Computed values

| Formula | System | Method | Remark | Result |
|---|---|---|---|---|
| intermediate species in the vapor-phase ligand exchange of PtH(CH$_{3}$)(CO)$_{2}$ with SiH$_{4}$ producing PtH$_{2}$(CO)$_{2}$ and SiH$_{3}$CH$_{3}$ | singlet state, reacting bonds present: old Pt–C and new Pt–H only | ωB97X-D3(BJ) | - | Si-C distance (bond that the reaction forms) 3.07 Å; Si-C Mayer bond order (bond that the reaction forms) 0.06 |
| the intermediate in the aqueous oxidation of the Si-C bond of Si(OSiH3)2(OH)-CH3 (a cluster model of a low-k organosilicate) by H2O2 | 3 further explicit waters, etchant at 1 mol/L, multistep oxidation; at this point: adduct | B3LYP-D4/C-PCM | - | Si-C distance (bond to the leaving group) 1.878 Å |
| the reactant complex of the gas-phase reaction Ru(dmbd)(CO)2 + Si(CH3)(OSiH3)3 → Ru(Si(OSiH3)3)(dmbd)(CH3)(CO)2 | singlet; second reactant: a molecular model of a methyl; surface modeled: a low-k organosilicate; dmbd: 2,3-dimethylbutadiene | ωB97X-D3(BJ) | - | Si-C distance (bond that the reaction breaks) 1.84 Å; Si-C Mayer bond order (bond that the reaction breaks) 1.24; Ru-Si distance (bond that the reaction forms) 4.34 Å; Ru-Si Mayer bond order (bond that the reaction forms) 0.00; Ru-C distance (bond that the reaction forms) 5.38 Å; Ru-C Mayer bond order (bond that the reaction forms) 0.00 |
| transition state of the gas-phase reaction CoCp2 + Si(OH)3(Si(OH)3) → Co(Si(OH)3)Cp + Si(OH)3(cyclo[CHCHCHCHCH]) | doublet path, step 2 of 2; second reactant: a molecular model of an oxygen vacancy, which is an Si-Si bond; surface modeled: silica | ωB97X-D3(BJ) | another of the model's groups binds in the highest saddle, which may lie too low | Si-C distance (bond that the reaction forms) 1.95 Å; Si-C Mayer bond order (bond that the reaction forms) 0.79 |
| the transition state of the gas-phase reaction MoH2Cp2 + Si(CH3)(OSiH3)3 → MoH2(CH3)Cp + Si(OSiH3)3(cyclo[CHCHCHCHCH]) | singlet path, step 2 of 2; second reactant: a molecular model of a methyl; surface modeled: a low-k organosilicate | ωB97X-D3(BJ) | - | Si-C distance (bond that the reaction forms) 2.07 Å; Si-C Mayer bond order (bond that the reaction forms) 0.66 |
| first saddle point for aqueous HF etching of the Si-C bond of Si(OH)$_{3}$-CH$_{3}$, modelling a low-k organosilicate | 1 further explicit water, etchant at 1 mol/L, associative path; at this point: Si-F forms | B3LYP-D4/C-PCM | - | Si-C distance (bond to the leaving group) 1.866 Å; magnitude of the imaginary frequency 180 cm-1; Si-F distance (forming bond) 2.314 Å; angle between the forming bond and the bond to the leaving group 84 degrees |
| gas-phase ligand-exchange reaction SiHCl$_{3}$ + Ga(CH$_{3}$)$_{3}$ → SiHCl$_{2}$CH$_{3}$ + Ga(CH$_{3}$)$_{2}$Cl | - | ωB97X-D3(BJ) | - | Si-C distance (new bond in the first product) 1.85 Å; Si-C Mayer bond order (new bond in the first product) 1.15; Hirshfeld charge on the Si in the first product 0.36 e; Ga-Cl distance (new bond in the second product) 2.17 Å; Ga-Cl Mayer bond order (new bond in the second product) 1.04; Hirshfeld charge on the Ga in the second product 0.53 e |
| an intermediate of the gas-phase reaction Ru(EtCp)(dmpd) + Si(NH2)4 → Ru(dmpd)(NH2) + Si(NH2)3(cyclo[C(CH2CH3)CHCHCHCH]) | singlet, with both the old and the new bonds; second reactant: a molecular model of an amino group; surface modeled: silicon nitride; dmpd: 2,4-dimethylpentadienyl | ωB97X-D3(BJ) | - | Si-C distance (bond that the reaction forms) 1.94 Å; Si-C Mayer bond order (bond that the reaction forms) 0.84 |